DFT results

Crystal; Case; Theory; Remark; Activation energy E_a (reference: reactants adsorbed separately) [eV]
reaction Ru(dmpd)* + H* → Ru* + Hdmpd* on Ru(10-15); Hdmpd: 2,4-dimethyl-1,3-pentadiene, dmpd: 2,4-dimethylpentadienyl; r2SCAN+rVV10//rev-vdW-DF2; "the same calculation in rev-vdW-DF2 missed its lab check; the saddle is only one stage's, and another may be higher; DFT didn't follow the whole path"; 1.33
reaction MoH2Cp2* + H* → MoHCp2* + H2* on Mo(110); -; optB88-vdW//rev-vdW-DF2; "the same calculation in rev-vdW-DF2 missed its lab check; only an estimate, as no saddle converged"; 1.50